Computed values

Y3Zn4Al7 (space group C2/m), Hg substituting for Zn (9-fold site), 1 in 12 by r2SCAN meta-GGA → substitutional energy 0.31 eV
cubic Al1 Cu1 Ni1 Ti1 (space group #216), (110) surface, 6.2 Å thin film by DFT (PBEsol) → density of states N(E) averaged over approximately E_F ± 0.2 eV 0.848 states/eV per atom
tetragonal Sn2 Ta1 (space group #140), (101) surface, 4.3 Å thin film by DFT (PBEsol) (remark: doubtful: the cells may differ in a second way, such as a distortion that only some of them made, so their differences needn't come from the stated change) → E_surf 1.13 J/m2
orthorhombic Al1 Ga1 N5 Sc3 (space group #44) by SevenNet-l3i5 (machine-learned potential) → minimum optical phonon frequency ω_min at the Γ point (imaginary modes negative) -62.45 cm-1